At the GAM level, Be2Ge2PAs3 (space group C2) shows a B$_0$ of 66 GPa. According to DFT (PBEsol), Sr6AsP2At3 (space group C2/m) has a B$_0$ of 30 GPa. According to DFT (PBEsol), ScCu$_2$Al$_3$ (space group P6/mmm, no. 191) has a B$_0$ of 110 GPa. At the r2SCAN+D3(BJ) level, In3GaTeSe2S (space group Pm) shows a B$_0$ of 28 GPa. According to DFT (PBEsol), CsLiCdSe$_2$ (space group I$\bar{4}$m2, no. 119) has a B$_0$ of 25 GPa. According to DFT (PBEsol), VAgAl2 (space group P4/mmm) has a B$_0$ of 130 GPa. At the DFT (PBEsol) level, Hf$_2$ZrNi (space group P4/mmm, no. 123) shows a B$_0$ of 127 GPa. According to MACE-MPA-0 (machine-learned potential), LaSi (space group Cmcm) has a B$_0$ of 61 GPa. At the PBEsol+D3 level, K$_2$TeI$_4$ (space group I4/mmm, no. 139) shows a B$_0$ of 12 GPa. At the r2SCAN meta-GGA level, YLuGe$_2$O$_7$ (space group C2, no. 5) shows a B$_0$ of 130 GPa. According to PET-OMat-S (machine-learned potential), CoSiGe (space group F$\bar{4}$3m, no. 216) has a B$_0$ of 147 GPa. According to SevenNet-0 (machine-learned potential), LaY$_3$Hf$_2$Zr$_2$O$_{14}$ (space group C2/m, no. 12) has a B$_0$ of 163 GPa. According to DFT (PBEsol), MnCr2WO8 (space group Cmmm) (remark: not the ground state) has a B$_0$ of 212 GPa. At the DFT (PBEsol) level, Rh$_4$Zn$_3$Sb (space group I4/mmm, no. 139) shows a B$_0$ of 199 GPa. At the EAM (force field) level, Ti3PdAl2 (space group Cmmm) (remark: doubtful: it relaxed to a cell whose proportions differ from the given one's by over 8%) shows a B$_0$ of 95 GPa. At the PET-OMat-S (machine-learned potential) level, Sr3Mn2NiO9 (space group P-3m1) shows a B$_0$ of 123 GPa. At the MACE-MPA-0 (machine-learned potential) level, Rh$_8$Co (space group I4/mmm, no. 139) (remark: not the ground state) shows a B$_0$ of 278 GPa. At the PET-OMat-S (machine-learned potential) level, Zr$_2$RuOsFe$_2$Sn$_2$ (space group P$\bar{4}$2m, no. 111) shows a B$_0$ of 173 GPa. At the DFT (PBEsol) level, Sr4PdAu3Zn4 (space group Pm) shows a B$_0$ of 58 GPa. According to MACE-MPA-0 (machine-learned potential), WFePt$_2$ (space group I4/mmm, no. 139) has a B$_0$ of 283 GPa. According to EAM (force field), CoPdPt$_2$Cu$_{10}$ (space group Pm, no. 6) has a B$_0$ of 135 GPa. According to PET-OMat-S (machine-learned potential), B$_2$Al$_3$N$_5$ (space group Imm2, no. 44) has a B$_0$ of 237 GPa. According to DFT (PBEsol), NiZn5 (space group Amm2) has a B$_0$ of 120 GPa. According to PET-OMAD-S (machine-learned potential), Ti3NbAl6Pt6 (space group Pmm2) has a B$_0$ of 160 GPa. According to DFT (PBEsol), Ba$_3$CaPt$_6$Cu$_2$ (space group R3m, no. 160) has a B$_0$ of 112 GPa. At the DFT (PBEsol) level, RbAu2AsS4 (space group I222) shows a B$_0$ of 17 GPa. At the SevenNet-0 (machine-learned potential) level, Ac$_4$Cd$_4$As$_3$PO$_4$ (space group I4mm, no. 107) shows a B$_0$ of 74 GPa. At the PET-OMAD-S (machine-learned potential) level, Y2Rh4AlGe3 (space group P-4m2) shows a B$_0$ of 142 GPa. According to PET-MAD-S 1.6 (machine-learned potential), ScZrZn$_2$ (space group Fm$\bar{3}$m, no. 225) has a B$_0$ of 81 GPa. According to DFT (PBEsol), Zr$_6$NbBi (space group Amm2, no. 38) has a B$_0$ of 104 GPa. According to DFT (PBEsol), Hg$_3$ZnSe$_2$Te$_2$ (space group R3m, no. 160) has a B$_0$ of 47 GPa. At the bond-order (force field) level, CdZn$_4$Te$_5$ (space group Cm, no. 8) shows a B$_0$ of 51 GPa.